DFT results

According to r²SCAN with HSE06 band edges, a magnesium-for-lutetium substitution in rhombohedral LuNaS$_2$ (R$\bar{3}$m, No. 166) (at the allowed chemical potentials that minimize its formation energy) has a formation energy with Fermi level in mid gap of -0.25 eV.
At the r²SCAN with HSE06 band edges level, a fluorine-for-oxygen substitution in orthorhombic CaSe$_2$O$_5$ (Pbca, No. 61) (Wyckoff position 8c at (0.1, 0.52, 0.18), growth conditions giving the defect its lowest formation energy) (remark: further charges may be stable) shows a formation energy with Fermi level in mid gap of 1.34 eV.
According to r²SCAN with HSE06 band edges, Rb vacancy in RbNdMo2O8 (Pbcn) (in the growth that favours it most) (remark: further charges may be stable) has a formation energy with Fermi level in mid gap of 0.81 eV.
At the r²SCAN with HSE06 band edges level, a magnesium-for-copper substitution in stannite-type HgCu$_2$GeS$_4$ (at the allowed chemical potentials that minimize its formation energy) shows a formation energy with Fermi level in mid gap of 0.47 eV.